Calculations on a full inhibitor layer of trimethoxy(phenyl)silane (bound by SiPh(OMe)3 + H* → SiC8H11O2* + CH4O) on amorphous HfO2 surface bearing 6.7 OH groups per nm² (1.19 nm² cell, 2.5 molecules per nm²) with optB88-vdW//r2SCAN+rVV10 (remark: r2SCAN+rVV10 missed its lab check on layers' densities and losses; one patch of a glass that a learned potential made; sensitive to the site) yield an average reaction energy per molecule of -1.05 eV and a ΔE_rxn for re-adsorbing the most weakly bound molecule of -1.00 eV.